compound  space group  theory  remark  result
Ba<sub>8</sub>Y<sub>3</sub>Pt<sub>4</sub>O<sub>18</sub>  Pm-3m  DFT-r2SCAN  -  volume per atom 17.9 A^3/atom
La3Cu3Au  Imm2  DFT-r2SCAN  -  rigidity modulus 13.7 GPa; Young's modulus (Y) 37.9 GPa; Poisson's ratio ν 0.39; theoretical density 7.89 g/cm³; bulk modulus (K) 56.0 GPa; universal elastic anisotropy (A<sub>U</sub>) 0.55
K2TeSe4  C2/m  r²SCAN+rVV10  -  energy separation between the two highest valence bands 0.66 eV
Hf6CN  P-31c  DFT-r2SCAN  metallic, and in good metals electrons carry most of the heat  κ<sub>el</sub> at 300 K from the Wiedemann–Franz relation 5.3 W m-1 K-1; bulk-to-shear modulus ratio 2.04; longitudinal acoustic velocity 4.46 km/s; shear sound velocity 2.43 km/s; average speed of sound 2.71 km/s; θ<sub>D</sub> 309 K; lower limit of lattice thermal conductivity 0.76 W m-1 K-1